DFT results

r2SCAN predicts that Ni in solid solution in HfC (No. 225) (element-rich limits at μi = μi(pure element) or where a vacancy formation energy reaches zero, other compounds neglected) (remark: not checked against measurements) has an equilibrium Ea for interstitial diffusion from the ground-state site, Hf-rich of 3.99 eV and an equilibrium Ea for interstitial diffusion from the ground-state site, C-rich of 2.54 eV.